{"compound": "Hf3WAl2C2", "space_group": "P3m1, trigonal", "method": "DFT-PBE", "electronic density of states near the Fermi level (within about 0.4 eV) [states/eV per atom]": 0.345}
{"compound": "MgZnO2", "space_group": "P3m1", "system": "N substituting for O (next to 1 Mg and 3 Zn), 8.33% N", "method": "DFT-PBE", "total magnetic moment per cell [μB]": 1, "largest on-site spin moment [μB]": 0.475}
{"compound": "CoNiSi4", "space_group": "Pmmn, orthorhombic", "system": "Co-site Ru (Ru_Co), 1 out of 4", "method": "DFT-PBEsol", "electronic density of states near the Fermi level (within about 0.4 eV) [states/eV per atom]": 0.239}
{"compound": "(001)-oriented ordered Zr0.2Ti0.8N surface", "space_group": "I4/m, tetragonal", "system": "t_film = 4.3 Å", "method": "DFT-PBEsol", "electronic density of states near the Fermi level (within about 0.2 eV) [states/eV per atom]": 0.481}
{"compound": "(11-20)-oriented ordered PbS0.5Se0.5 surface", "space_group": "R-3m, rhombohedral", "system": "t_film = 4.3 Å", "method": "PET-MAD-S 1.6 (machine-learned potential)", "surface energy per unit area [J/m2]": 0.22}
{"compound": "(11-20)-oriented ordered Cd0.5Zn0.5S surface", "space_group": "R3m, rhombohedral", "system": "t_film = 3.9 Å", "method": "DFT-PBEsol", "ionization potential (IP) [eV]": 6.06}
{"compound": "(0001)-oriented Fe3Sn surface", "space_group": "P63/mmc, hexagonal", "system": "t_film = 6.4 Å", "method": "DFT-PBEsol", "surface energy per unit area [J/m2]": 1.68}
{"compound": "Li4Au2SiSn", "space_group": "R3m, rhombohedral", "method": "DFT-PBEsol", "electronic density of states near the Fermi level (within about 0.4 eV) [states/eV per atom]": 0.244}
{"compound": "Zr3Te2S", "space_group": "R32, rhombohedral", "system": "neutral Zr self-interstitial (Zr_i), cell size N_atoms = 24", "method": "DFT-PBE", "largest displacement of a host atom [Å]": 1.350}
{"compound": "(11-20)-oriented CuCrS2 surface", "space_group": "R3m, rhombohedral", "system": "t_film = 7.0 Å", "method": "DFT-PBE", "largest on-site spin moment [μB]": 2.775}
{"compound": "(100)-oriented rutile-type ZrO2 surface", "space_group": "P42/mnm, tetragonal", "system": "t_film = 7.4 Å", "expt.": "ZrO2 (phase not stated): electron affinity 2.07 eV", "method": "DFT-PBE", "electron affinity [eV]": 3.93}
{"compound": "VO2(R)", "method": "DFT-PBE", "electronic density of states near the Fermi level (within about 0.4 eV) [states/eV per atom]": 0.544, "spin polarization near EF [%]": 85.46, "largest on-site spin moment [μB]": 1.050}